r²SCAN+rVV10 predicts that a neutral Al atom on Ge's site in Ge(110) surface covered with adsorbed hydrogen (slab model with a 1.36 nm² lateral cell) has an average distance from the aluminum atom in the uppermost atomic layer to the host atoms bonded to it of 2.49 Å, an average aluminum–host bond length (aluminum in the second atomic layer) of 2.46 Å, an average bond distance ⟨r⟩ to the surrounding host atoms for Al in the third atomic plane of 2.45 Å, a mean length of the Al atom's bonds to the host (in the fourth atomic layer) of 2.45 Å, an average bond length between an Al atom in the sixth atomic layer and its host neighbors of 2.44 Å and a mean length of the Al atom's bonds to the host (in the top atomic layer, without that site's H) of 2.42 Å. r²SCAN+rVV10 predicts that the reaction Al (adatom) + Ge (top layer) → Al (top layer) + Ge (adatom) (incorporation of an adatom) on otherwise bare Si(001)-2×1 surface with a full top layer of Ge atoms (slab model with a 2.36 nm² lateral cell) has an average distance from the top-layer Al atom to its bonded host neighbors of 2.43 Å. r²SCAN+rVV10 gives the reaction Al (adatom) + Ga (top layer) → Al (top layer) + Ga (adatom) (incorporation of an adatom) on clean (11-20) face of GaN (slab model with a 1.14 nm² lateral cell) (remark: includes a rearrangement of the surface) an average distance from the Al adatom to its bonded host neighbors of 2.58 Å and an average distance from the top-layer Al atom to its bonded host neighbors of 1.81 Å.